Calculations on Al1 Ga1 In2 O6 [P1, no. 1] with DFT-r2SCAN yield a lattice constant a of 3.123 Å, a lattice constant b of 6.266 Å, a lattice constant c of 6.406 Å, a density of 6.018 g/cm³, a mean distance to the nearest neighbour of 1.936 Å and a mean distance from Al to its 6 nearest neighbours of 1.961 Å.

Calculations on indium replacing palladium in Ge1 Ni1 Pd1 [P4/nmm, no. 129] (12.5% In doping) with DFT-r2SCAN yield a lattice constant a of 3.702 Å, a lattice constant c of 6.121 Å, a mean distance from the doped site to its 13 nearest neighbours of 2.939 Å and a change in volume per atom of 3.614 %.

Calculations on Fe1 Mn2 Ni6 Pt3 [P4/mmm, no. 123] with DFT-PBEsol yield a lattice constant a of 3.695 Å and a lattice constant c of 10.66 Å.

With DFT-r2SCAN, we obtain for Zr substituting for Hf (site 2 of 3) in Hf3TaN4 [Pmm2] (1 in 12) a lattice constant a of 3.096 Å, a lattice constant b of 5.460 Å, a lattice constant c of 5.370 Å, a mean distance from the doped site to its 6 nearest neighbours of 2.297 Å and a change in volume per atom of 0.226 %.

With DFT-PBEsol, we obtain for cobalt replacing manganese in Cu4 In2 Mn1 Ti1 [P4/mmm, no. 123] (on 1 of 4 sublattice sites) a lattice constant a of 4.353 Å, a lattice constant c of 6.057 Å, a mean distance from the doped site to its 8 nearest neighbours of 2.621 Å and a change in volume per atom of -0.580 %.

With DFT-r2SCAN, we obtain for zinc replacing aluminum (site 1 of 3) in Al5 Cu1 [P4/mmm, no. 123] (on 1 of 20 sublattice sites) a lattice constant a of 2.797 Å, a lattice constant c of 11.51 Å, a mean distance from the doped site to its 12 nearest neighbours of 2.821 Å and a change in volume per atom of -0.412 %.

With DFT-r2SCAN, we obtain for manganese replacing magnesium (next to 5 Au, 3 In and 6 Mg) in Au3 In1 Mg4 [R-3m, no. 166] (25% Mn doping) a lattice constant a of 4.662 Å, a lattice constant c of 23.03 Å, a mean distance from the doped site to its 14 nearest neighbours of 3.063 Å and a change in volume per atom of -2.537 %.

Calculations on a (110) surface slab of Ba3 Ga2 (film thickness ~12 Å) with DFT-PBEsol yield a lattice constant a of 6.311 Å, a lattice constant b of 9.190 Å, a mean distance to the nearest neighbour of 3.035 Å and a height between the outermost atoms of 10.52 Å.

With HSE06+D3, we obtain for Y2GeCl2 [P-3m1] a lattice constant a of 4.067 Å, a lattice constant c of 9.372 Å, a density of 3.974 g/cm³, a mean distance to the nearest neighbour of 2.819 Å and a mean spacing of the layers of 9.372 Å.

Calculations on silver replacing magnesium in Mg1 Mn1 P1 [P4/nmm, no. 129] (on 1 of 8 sublattice sites) with DFT-r2SCAN yield a lattice constant a of 3.711 Å, a lattice constant c of 6.314 Å, a mean distance from the doped site to its 9 nearest neighbours of 2.832 Å and a change in volume per atom of -0.116 %.

With DFT-PBEsol, we obtain for a (11-20) film of HfTiNi2 (about 8 Å thick (on the ordered crystal's own axes)) a lattice constant a of 4.627 Å, a lattice constant b of 7.178 Å, a mean distance to the nearest neighbour of 2.447 Å and a height between the outermost atoms of 6.235 Å.

Calculations on Cr1 Hf2 Si2 [P4/mbm, no. 127] with DFT-r2SCAN yield a lattice constant a of 6.460 Å and a lattice constant c of 3.810 Å.

With DFT-r2SCAN, we obtain for hafnium replacing zinc in Ga1 In1 O4 Zn1 [R3m, no. 160] (on 1 of 4 sublattice sites) a lattice constant a of 3.349 Å, a lattice constant c of 26.43 Å, a mean distance from the doped site to its 4 nearest neighbours of 1.985 Å and a change in volume per atom of 4.976 %.

With DFT-PBEsol, we obtain for phosphorus replacing oxygen (site 3 of 3) in Ag2 O3 Se1 [P21/c, no. 14] (8.33% P doping) a lattice constant a of 4.670 Å, a lattice constant b of 10.64 Å, a lattice constant c of 7.107 Å, a mean distance from the doped site to its nearest neighbour of 2.347 Å and a change in volume per atom of 3.632 %.

With DFT-r2SCAN, we obtain for germanium replacing phosphorus (site 2 of 2) in Al3 P1 Sb2 [P3m1, no. 156] (on 1 of 8 sublattice sites) a lattice constant a of 4.196 Å, a lattice constant c of 20.80 Å, a mean distance from the doped site to its 4 nearest neighbours of 2.481 Å and a change in volume per atom of 0.416 %.

Calculations on Sb substituting for S (site 2 of 3) in Cu2MnSiS4 [Pmn21] (1 in 16) with DFT-r2SCAN yield a lattice constant a of 7.556 Å, a lattice constant b of 6.370 Å, a lattice constant c of 6.244 Å, a mean distance from the doped site to its 4 nearest neighbours of 2.527 Å and a change in volume per atom of 2.090 %.